{"compound": "amorphous HfO2 and amorphous SiO2 between TiN(001) electrodes with 1.7 more O per nm²", "system": "interstitial N (2.1 Å into the amorphous HfO2 from the electrode's outer plane; nearest its centre are N at 0.0 Å, Ti at 1.9 Å and Hf at 2.1 Å) in a stack", "method": "PBEsol on r²SCAN geometries", "remark": "atoms' shifts narrowly missed their lab check; one small model of the interface; includes a wider rearrangement of the stack", "initial-state N 1s binding-energy shift caused by the defect (one atom 2.9 Å from the defect's centre, the higher in value of 2 sorts there) [eV]": -0.18, "initial-state Hf 4f binding-energy shift caused by the defect (one atom 2.9 Å from the defect's centre) [eV]": -0.29, "initial-state O 1s binding-energy shift caused by the defect (one atom 3.0 Å from the defect's centre) [eV]": -0.30, "initial-state O 1s binding-energy shift caused by the defect (one atom 3.1 Å from the defect's centre, the lower in value of 2 sorts there) [eV]": -0.27, "initial-state O 1s binding-energy shift caused by the defect (one atom 3.1 Å from the defect's centre, the higher in value of 2 sorts there) [eV]": -0.13, "initial-state N 1s binding-energy shift caused by the defect (mean over 2 atoms 3.2 Å from the defect's centre) [eV]": -0.14}
{"compound": "SiO₂ on polar-face GaN", "system": "interstitial H (charge -1; 2.0 Å into the GaN from the interface at the N face (000-1) of GaN; nearest its centre are H at 0.0 Å, Ga at 1.7 Å and Ga at 1.8 Å) in a stack", "method": "PBEsol on HSE06 geometries", "remark": "atoms' shifts narrowly missed their lab check; one small model of the interface", "initial-state N 1s binding-energy shift caused by the defect (mean over 2 atoms 2.4 Å from the defect's centre, the 2nd highest in value of 3 sorts there) [eV]": -0.81, "initial-state N 1s binding-energy shift caused by the defect (one atom 2.4 Å from the defect's centre, the highest in value of 3 sorts there) [eV]": -0.50, "initial-state Ga 2p binding-energy shift caused by the defect (one atom 2.6 Å from the defect's centre) [eV]": -0.42, "initial-state Ga 2p binding-energy shift caused by the defect (one atom 2.7 Å from the defect's centre) [eV]": -0.41, "initial-state Ga 2p binding-energy shift caused by the defect (one atom 2.8 Å from the defect's centre) [eV]": -0.39, "initial-state Si 2p binding-energy shift caused by the defect (one atom 3.6 Å from the defect's centre) [eV]": -0.59}
{"compound": "Si₃N₄ on polar-face Al₀.₂₅Ga₀.₇₅N", "system": "N vacancy (charge -1; 1.8 Å into the amorphous Si3N4 from the interface at the N face (000-1) of Al0.25Ga0.75N; nearest its centre are Si at 1.8 Å, Si at 1.9 Å and N at 2.6 Å) in a stack", "method": "PBEsol on HSE06 geometries", "remark": "atoms' shifts narrowly missed their lab check; one small model of the interface", "initial-state N 1s binding-energy shift caused by the defect (one atom 3.3 Å from the defect's centre) [eV]": -0.05, "initial-state Si 2p binding-energy shift caused by the defect (one atom 3.4 Å from the defect's centre, the lower in value of 2 sorts there) [eV]": -0.40, "initial-state Si 2p binding-energy shift caused by the defect (one atom 3.4 Å from the defect's centre, the higher in value of 2 sorts there) [eV]": 0.07, "initial-state Si 2p binding-energy shift caused by the defect (one atom 3.5 Å from the defect's centre) [eV]": -1.39}
{"compound": "(001)Si/Si₄O₅N₂ structure", "system": "interstitial H (charge +1; at the interface; nearest its centre are H at 0.0 Å, N at 1.0 Å and O at 1.7 Å) in a stack", "method": "PBEsol on HSE06 geometries", "remark": "atoms' shifts narrowly missed their lab check; one small model of the interface", "initial-state N 1s binding-energy shift caused by the defect (one atom 2.8 Å from the defect's centre) [eV]": 0.67, "initial-state O 1s binding-energy shift caused by the defect (one atom 2.8 Å from the defect's centre) [eV]": 0.70, "initial-state Si 2p binding-energy shift caused by the defect (one atom 2.9 Å from the defect's centre) [eV]": 0.46, "initial-state Si 2p binding-energy shift caused by the defect (one atom 3.1 Å from the defect's centre) [eV]": 0.44, "initial-state O 1s binding-energy shift caused by the defect (one atom 3.1 Å from the defect's centre) [eV]": 0.57, "initial-state Si 2p binding-energy shift caused by the defect (one atom 3.2 Å from the defect's centre) [eV]": 0.58}
{"compound": "SiO₂/Si₃N₄ (model 2)", "system": "N dangling bond (backed by two Si) (charge 0; spin moment 1 μB; 5.1 Å into the amorphous Si3N4 from the interface; nearest its centre are N at 0.0 Å, Si at 1.7 Å and Si at 1.7 Å) in a stack", "method": "PBEsol on HSE06 geometries", "remark": "atoms' shifts narrowly missed their lab check; one small model of the interface", "initial-state N 1s binding-energy shift caused by the defect (one atom 0.0 Å from the defect's centre) [eV]": 0.22, "initial-state Si 2p binding-energy shift caused by the defect (one atom 1.7 Å from the defect's centre, the lower in value of 2 sorts there) [eV]": -0.19, "initial-state Si 2p binding-energy shift caused by the defect (one atom 1.7 Å from the defect's centre, the higher in value of 2 sorts there) [eV]": -0.02, "initial-state N 1s binding-energy shift caused by the defect (one atom 2.5 Å from the defect's centre) [eV]": 0.43, "initial-state N 1s binding-energy shift caused by the defect (one atom 2.7 Å from the defect's centre, the lower in value of 2 sorts there) [eV]": -0.44, "initial-state N 1s binding-energy shift caused by the defect (one atom 2.7 Å from the defect's centre, the higher in value of 2 sorts there) [eV]": 0.24}